Relaxed structures from a DFT study of Cl on C's site next to a vacancy of C in SiC (P63mc); 4H polytype

They can include metastable forms, forms that only their symmetry keeps from distorting, and reference structures, such as a clean host or a free molecule. Many lattices were held, and may come from another functional. Learned potentials proposed many of the starting structures, and made any amorphous part.

A supercell with the defect (46 C, 1 Cl and 48 Si atoms, charge +2, net moment 1 μB), relaxed in r2SCAN:
95
Lattice="9.2337 5.3311 0 -9.2337 5.3311 0 0 5.3311 10.0772" pbc="T T T"
Si -6.144 5.313 0.003
Si 3.041 5.306 0.008
Si -4.651 7.978 0.008
Cl -1.56 2.653 1.846
C -6.089 5.238 1.885
C 3.02 5.271 1.901
C 6.135 5.294 1.883
C -3.097 5.358 1.885
C -0.021 5.375 1.876
C -4.681 7.969 1.9
C 1.525 7.99 1.878
C 4.581 7.955 1.885
C -1.545 8.05 1.888
C 0.096 10.743 1.858
Si 0.837 1.902 2.416
Si -4.601 4.4 2.543
Si 4.565 4.387 2.538
Si 3.014 7.075 2.531
Si -3.104 7.163 2.533
Si -0.007 7.167 2.522
Si -1.488 9.847 2.524
Si 1.576 9.763 2.507
Si 1.447 4.43 2.584
Si -1.555 4.766 2.622
Si 5.873 6.929 2.625
Si -6.128 6.958 2.635
C 0.106 12.493 4.326
C -1.531 4.473 4.42
C -3.057 7.119 4.422
C 0.011 7.119 4.413
C 3.09 7.106 4.416
C 6.162 7.103 4.421
C -4.607 9.765 4.424
C -1.511 9.802 4.409
C 1.567 9.775 4.401
C 4.636 9.761 4.427
C 1.554 4.457 4.457
C -6.087 7.081 4.509
Si -1.522 8.018 5.029
Si 1.553 8.006 5.031
Si 7.758 7.997 4.977
Si -3.061 10.648 5.047
Si 0.044 10.707 4.983
Si -3.09 5.345 5.057
Si 3.096 5.337 5.052
Si 0.026 5.351 5.06
Si -7.643 8.003 5.078
Si -4.589 7.992 5.074
Si 4.613 8.003 5.067
Si 3.098 10.643 5.078
C 0.003 5.33 6.925
C -4.616 7.994 6.947
C -1.543 8.004 6.936
C 1.542 7.993 6.914
C 4.61 7.993 6.943
C -6.146 10.66 6.93
C -3.077 10.673 6.921
C 0.011 10.692 6.883
C 6.147 10.658 6.928
C -1.529 13.331 6.88
C 3.077 10.642 6.958
C 1.551 13.332 6.95
Si -1.542 6.193 7.514
Si 1.547 6.216 7.539
Si -3.11 8.908 7.521
Si 0.02 8.92 7.483
Si 6.155 8.876 7.546
Si -1.532 11.563 7.529
Si 0.002 14.212 7.549
Si -6.155 8.889 7.568
Si 3.063 8.872 7.58
Si 4.606 11.544 7.567
Si -4.62 11.552 7.561
Si 1.543 11.555 7.558
C -1.55 6.194 9.426
C 1.544 6.189 9.423
C -3.124 8.9 9.429
C -0.02 8.914 9.389
C -1.551 11.565 9.436
C -0.017 14.215 9.442
C -6.165 8.875 9.458
C 3.024 8.854 9.497
C 6.131 8.877 9.45
C -4.623 11.545 9.453
C 1.524 11.545 9.454
C 4.591 11.53 9.463
Si -1.568 7.998 9.645
Si 1.451 7.944 10.048
Si -0.021 10.687 10.049
Si 6.127 10.647 10.06
Si -9.212 10.655 10.063
Si -3.082 10.683 10.058
Si -1.552 13.342 10.069
Si 1.524 13.325 10.064
Si 4.587 13.3 10.064

A supercell with the defect (46 C, 1 Cl and 48 Si atoms, charge +2, net moment 1 μB), relaxed in HSE06:
95
Lattice="9.2337 5.3311 0 -9.2337 5.3311 0 0 5.3311 10.0772" pbc="T T T"
Si -6.144 5.313 0.002
Si 3.041 5.306 0.008
Si -4.652 7.979 0.008
Cl -1.563 2.656 1.846
C -6.088 5.237 1.885
C 3.019 5.27 1.901
C 6.134 5.293 1.883
C -3.098 5.359 1.885
C -0.021 5.376 1.875
C -4.684 7.968 1.9
C 1.524 7.991 1.878
C 4.581 7.954 1.885
C -1.546 8.051 1.888
C 0.096 10.747 1.86
Si 0.832 1.89 2.425
Si -4.6 4.399 2.543
Si 4.564 4.386 2.538
Si 3.013 7.074 2.53
Si -3.105 7.164 2.533
Si -0.008 7.167 2.522
Si -1.487 9.847 2.524
Si 1.576 9.764 2.507
Si 1.446 4.431 2.584
Si -1.555 4.768 2.622
Si 5.87 6.927 2.626
Si -6.128 6.954 2.638
C 0.107 12.493 4.322
C -1.53 4.472 4.421
C -3.056 7.119 4.422
C 0.011 7.118 4.413
C 3.091 7.106 4.415
C 6.163 7.103 4.422
C -4.606 9.765 4.423
C -1.51 9.802 4.409
C 1.568 9.775 4.401
C 4.637 9.76 4.427
C 1.554 4.457 4.457
C -6.086 7.08 4.51
Si -1.521 8.018 5.03
Si 1.554 8.006 5.03
Si 7.759 7.997 4.976
Si -3.061 10.648 5.047
Si 0.045 10.708 4.982
Si -3.089 5.345 5.057
Si 3.096 5.337 5.051
Si 0.026 5.351 5.059
Si -7.641 8.003 5.078
Si -4.588 7.992 5.074
Si 4.613 8.002 5.066
Si 3.098 10.642 5.078
C 0.003 5.33 6.926
C -4.616 7.994 6.947
C -1.542 8.004 6.938
C 1.542 7.993 6.913
C 4.61 7.993 6.944
C -6.146 10.661 6.93
C -3.076 10.674 6.921
C 0.011 10.693 6.883
C 6.147 10.658 6.929
C -1.529 13.331 6.879
C 3.077 10.642 6.958
C 1.551 13.332 6.95
Si -1.541 6.193 7.515
Si 1.548 6.215 7.539
Si -3.11 8.909 7.521
Si 0.021 8.921 7.482
Si 6.155 8.876 7.546
Si -1.531 11.564 7.529
Si 0.002 14.212 7.549
Si -6.155 8.889 7.568
Si 3.063 8.872 7.58
Si 4.606 11.544 7.567
Si -4.62 11.552 7.561
Si 1.543 11.555 7.557
C -1.549 6.194 9.426
C 1.544 6.189 9.423
C -3.125 8.901 9.429
C -0.019 8.916 9.389
C -1.551 11.565 9.435
C -0.017 14.216 9.443
C -6.165 8.876 9.457
C 3.023 8.855 9.498
C 6.13 8.877 9.451
C -4.623 11.545 9.453
C 1.524 11.546 9.453
C 4.591 11.53 9.462
Si -1.567 7.999 9.641
Si 1.451 7.944 10.045
Si -0.02 10.688 10.049
Si 6.127 10.647 10.059
Si -9.212 10.656 10.064
Si -3.082 10.684 10.057
Si -1.552 13.343 10.07
Si 1.523 13.326 10.063
Si 4.587 13.301 10.063

A supercell with the defect (46 C, 1 Cl and 48 Si atoms, charge +2, net moment 1 μB), relaxed in PBEsol:
95
Lattice="9.2337 5.3311 0 -9.2337 5.3311 0 0 5.3311 10.0772" pbc="T T T"
Si 4.583 2.648 0.006
Si -6.145 5.315 0.002
Si 3.043 5.307 0.007
Cl -1.547 2.643 1.848
C -6.091 5.242 1.884
C 3.021 5.27 1.9
C 6.137 5.29 1.881
C -3.1 5.359 1.882
C -0.015 5.372 1.872
C -4.682 7.97 1.898
C 1.523 7.993 1.877
C 4.578 7.958 1.882
C -1.545 8.05 1.888
C 0.092 10.751 1.863
Si 0.822 1.895 2.42
Si -4.601 4.401 2.543
Si 4.568 4.389 2.537
Si 3.013 7.074 2.531
Si -3.104 7.163 2.533
Si -0.008 7.164 2.522
Si -1.486 9.847 2.525
Si 1.574 9.766 2.507
Si 1.451 4.419 2.578
Si -1.554 4.764 2.621
Si 5.869 6.928 2.626
Si -6.13 6.965 2.632
C 0.104 12.493 4.315
C -1.53 4.471 4.423
C -3.054 7.119 4.422
C 0.012 7.118 4.413
C 3.092 7.106 4.414
C 6.165 7.105 4.425
C -4.604 9.766 4.423
C -1.51 9.801 4.41
C 1.568 9.776 4.4
C 4.636 9.761 4.426
C 1.556 4.456 4.454
C -6.087 7.081 4.508
Si 3.098 5.338 5.05
Si -1.52 8.018 5.032
Si 1.555 8.006 5.03
Si 7.76 7.996 4.976
Si -3.06 10.648 5.047
Si 0.044 10.709 4.981
Si -3.089 5.345 5.057
Si 0.027 5.351 5.058
Si -7.641 8.003 5.076
Si -4.587 7.993 5.074
Si 4.613 8.003 5.067
Si 3.098 10.642 5.077
C 0.004 5.329 6.926
C -4.617 7.994 6.948
C -1.542 8.004 6.942
C 1.543 7.993 6.913
C 4.609 7.994 6.945
C -6.146 10.661 6.929
C -3.076 10.674 6.921
C 0.011 10.694 6.881
C 6.146 10.658 6.929
C -1.529 13.331 6.878
C 1.55 13.332 6.949
C 3.077 10.642 6.958
Si -1.541 6.192 7.515
Si 1.548 6.217 7.539
Si -3.11 8.91 7.522
Si 0.023 8.922 7.483
Si 6.156 8.875 7.546
Si -1.531 11.564 7.529
Si 0.001 14.212 7.549
Si -6.156 8.89 7.567
Si 3.062 8.872 7.583
Si 4.606 11.544 7.567
Si -4.619 11.553 7.561
Si 1.543 11.556 7.557
C -1.549 6.19 9.427
C 1.544 6.191 9.426
C -3.128 8.902 9.431
C -0.014 8.917 9.389
C 6.131 8.876 9.449
C -1.551 11.565 9.435
C -0.018 14.216 9.443
C -6.166 8.877 9.457
C 3.023 8.854 9.501
C -4.624 11.546 9.452
C 1.525 11.547 9.452
C 4.592 11.53 9.462
Si -1.566 7.999 9.64
Si -0.019 10.688 10.048
Si 1.452 7.946 10.063
Si 6.128 10.646 10.059
Si -9.213 10.655 10.064
Si -3.082 10.684 10.057
Si -1.552 13.341 10.07
Si 1.523 13.326 10.062
Si 4.586 13.302 10.063

A supercell with the defect (46 C, 1 Cl and 48 Si atoms, charge +2, net moment 1 μB), relaxed in RPBE:
95
Lattice="9.2337 5.3311 0 -9.2337 5.3311 0 0 5.3311 10.0772" pbc="T T T"
Si -6.145 5.315 0.002
Si 3.042 5.306 0.007
Si -4.651 7.979 0.007
Cl -1.549 2.646 1.847
C -6.091 5.243 1.883
C 3.02 5.267 1.9
C 6.137 5.29 1.881
C -3.1 5.359 1.882
C -0.015 5.372 1.872
C -4.682 7.97 1.898
C -1.545 8.05 1.888
C 1.524 7.993 1.877
C 4.578 7.958 1.882
C 0.092 10.752 1.863
Si 0.829 1.905 2.413
Si -4.601 4.401 2.544
Si 4.568 4.388 2.538
Si 3.012 7.073 2.531
Si -3.104 7.163 2.533
Si -0.007 7.164 2.523
Si -1.485 9.847 2.525
Si 1.574 9.768 2.507
Si 1.45 4.413 2.577
Si -1.554 4.766 2.623
Si 5.868 6.927 2.628
Si -6.131 6.966 2.632
C 0.103 12.493 4.314
C -1.53 4.471 4.423
C -3.054 7.119 4.422
C 0.012 7.118 4.413
C 3.092 7.106 4.414
C 6.165 7.105 4.425
C -4.604 9.766 4.423
C -1.509 9.801 4.41
C 1.568 9.776 4.4
C 4.637 9.761 4.426
C 1.556 4.455 4.453
C -6.087 7.081 4.508
Si 3.097 5.337 5.05
Si -1.52 8.018 5.032
Si 1.555 8.006 5.03
Si 7.76 7.996 4.976
Si -3.06 10.648 5.047
Si 0.044 10.71 4.98
Si -3.089 5.345 5.057
Si 0.027 5.35 5.058
Si -7.642 8.002 5.074
Si -4.587 7.993 5.073
Si 4.613 8.003 5.067
Si 3.098 10.642 5.077
C 0.005 5.329 6.926
C -4.617 7.994 6.948
C -1.542 8.004 6.942
C 1.543 7.993 6.913
C 4.609 7.994 6.946
C -6.147 10.661 6.929
C -3.076 10.675 6.921
C 0.011 10.694 6.881
C 6.146 10.658 6.93
C -1.529 13.331 6.878
C 1.55 13.332 6.949
C 3.077 10.641 6.959
Si -1.541 6.192 7.515
Si 1.548 6.218 7.54
Si -3.111 8.91 7.522
Si 0.024 8.922 7.484
Si 6.156 8.875 7.546
Si -1.531 11.564 7.529
Si 0.001 14.212 7.549
Si -6.156 8.89 7.567
Si 3.062 8.872 7.584
Si 4.606 11.544 7.567
Si -4.62 11.553 7.561
Si 1.543 11.556 7.557
C -1.549 6.189 9.427
C 1.544 6.191 9.426
C -3.128 8.902 9.431
C -0.013 8.917 9.39
C 6.131 8.876 9.449
C -1.551 11.565 9.435
C -0.018 14.216 9.443
C -6.166 8.877 9.457
C 3.022 8.853 9.502
C -4.624 11.546 9.452
C 1.525 11.547 9.452
C 4.591 11.529 9.462
Si -1.566 7.999 9.634
Si -0.019 10.688 10.048
Si 1.45 7.945 10.069
Si 6.128 10.646 10.059
Si -9.213 10.655 10.065
Si -3.082 10.684 10.057
Si -1.552 13.342 10.07
Si 1.523 13.326 10.063
Si 4.585 13.301 10.062
